Simulation summary

We ran optB88-vdW//rev-vdW-DF2 on the reaction AlH(N(CH3)3)* → Al(N(CH3)3)* + H* on Al-terminated D023-ZrAl3(110) (remark: this method puts whole depositions too far uphill) and found that its reaction energy (each species adsorbed separately) is 0.08 eV.

When the reaction Hf(MeCp)* → Hf(cyclo[C(CH2)CHCHCHCH])* + H* on Si-terminated HfSi(210) (axes b < c < a) is calculated with rev-vdW-DF2 (remark: this method puts whole depositions too far uphill), the reaction energy (each species adsorbed separately) is 0.05 eV.

We ran RPBE//rev-vdW-DF2 on the surface reaction cyclo[C(CF3)CHC(CF3)OSiHO](ads) → cyclo[C(CF3)CHC(CF3)OSiO](ads) + H(ads) on Ir(111) (remark: not checked against measurements) and found that its reaction energy (each species adsorbed separately) is -0.06 eV.

We ran HSE06-D3(BJ)//r²SCAN+rVV10 on the reaction O-H* + O-B(OEt)2* → (O)2B(OEt)* + EtOH (later ligand exchange; following O-H* + B(OEt)3 → O-B(OEt)2* + EtOH; the grafted B is bonded to one O of the surface) on amorphous SiO2 with 4.1 OH per nm² (1.45 nm² cell) (remark: not checked against measurements; one patch of a glass that a learned potential made) and found that its reaction energy (to the separated products) is 1.01 eV, its reaction energy (to the adsorbed products, before desorption) is 0.70 eV and its desorption energy of the gaseous product is 0.32 eV.

We ran rev-vdW-DF2 on r²SCAN+rVV10 geometries on the reaction Si-H + NH3 → Si-NH2 + H2 of one molecule with one Si-H bond in Si52N56H16 supercell representing Si-rich amorphous SiN:H with 13 at% H (at one 1.48 Å bond picked as typical, with the attacked Si bonded to H at 1.48, N at 1.75, N at 1.77 and Si at 2.41 Å, and the leaving H to 1 Si) (remark: the same calculation in r2SCAN+rVV10 missed its lab check on reaction energies; the glass is a bond-switching model; other bonds change too) and found that its reaction energy (from the free gas and the empty glass, with the by-product removed to the gas, negative if favourable) is -0.31 eV.

When the etch step (*Ge)GeI3 → *GeI + GeI2(g) (GeI2 leaving; once the site has reacted with 2 HI) on (111) surface of germanium with one H atop every top-layer Ge atom (1.25 nm² supercell) is calculated with rev-vdW-DF2//r²SCAN+rVV10 (remark: not checked against measurements), the reaction energy (to the adsorbed products, before desorption) is 0.10 eV.

When the etch step (*N)2(*NH)SiCl + HCl(g) + H2O(g) → (*N)(*NH)SiCl2 + *NH + H2O(g) (HCl breaking the Si-N back bond (to *N), with H2O as the proton's relay) on β-Si3N4(0001) with surface group densities of 6.0 nm⁻² for NH2 and 6.0 nm⁻² for NH (cell area 1.50 nm²) is calculated with rev-vdW-DF2//r²SCAN+rVV10 (remark: not checked against measurements), the reaction energy (from the separated reactants to the separated products) is 1.81 eV, the reaction energy (from the separated reactants to the separated products, at the best site found) is 0.75 eV and the reaction energy (from the separated reactants to the adsorbed products, before desorption) is 1.35 eV.

When the reaction Cu(CH3C(O)CHC(CH2)O)(acac)* → Cu(acac)* + CH3C(O)CHC(CH2)O* on Al/Cu-terminated θ-CuAl2(101) (acac: acetylacetonate) is calculated with RPBE//rev-vdW-DF2 (remark: this method puts whole depositions too far uphill), the reaction energy (each species adsorbed separately) is -0.79 eV.